Computed values

## NiBiF5 (C2/c, #15), S_F (site 1 of 3), 1 in 20
LDA+U results
remark: not the ground state
net spin moment of the cell: 9 μB
largest spin moment on one atom: 1.773 μB